Simulation summary

1. Sn3As2P (I4/mmm): r2SCAN computed band gap with spin-orbit coupling 0.00 eV
2. Sn2CuPr (Cmcm): r2SCAN (remark: 4f levels left out) computed band gap with spin-orbit coupling 0.00 eV
3. Tl3MnCr2S6 (C2/m): r2SCAN computed band gap with spin-orbit coupling 0.00 eV
4. GaBa5I5 (C2/m): r2SCAN+rVV10 computed band gap with spin-orbit coupling 0.00 eV
5. rock-salt CdTe: HSE06 computed band gap with spin-orbit coupling 0.00 eV [experiment: CdTe (F-43m): band gap = 1.44 eV (298 K)]
6. Nb4CaBaO12 (P4/mmm): HSE06 computed band gap with spin-orbit coupling 2.75 eV
7. Sn2Sr2AsP (P4mm): r2SCAN+rVV10 computed band gap with spin-orbit coupling 0.00 eV
8. Y8Ge3AsTe4 (R-3m): r2SCAN+rVV10 computed band gap with spin-orbit coupling 0.00 eV